compound & system & theory & remark & transition-state energy relative to that on the clean surface, both referenced to the gas phase [eV] \\
\hline
reaction N2H4* → 2 NH2* on Ru(10-15) precovered with 1.2 dmbd per nm² & 1.69 nm² cell, dmbd: 2,3-dimethylbutadiene & optB88-vdW//rev-vdW-DF2 & the same calculation in rev-vdW-DF2 missed its lab check on clean surfaces' barriers; the clean surface's cell may differ in width & 0.28 \\